DFT results

Ni(cyclo[CCHCHCHCH]) adsorbed on Al/Ni-terminated NiAl(110) precovered with 3.2 I per nm², slab area 0.94 × 10⁻¹⁴ cm² per cell / rev-vdW-DF2 / minimum adsorbate–surface Ni–Al distance: 2.36 angstrom / shortest Ni(adsorbate)–Ni(surface) bond length: 2.59 angstrom / minimum adsorbate–surface C–Ni distance: 2.13 angstrom / minimum adsorbate–surface C–Al distance: 2.16 angstrom / nickel–carbon bond length in the adsorbate: 1.88 angstrom / longest C-C bond length in the adsorbate: 1.48 angstrom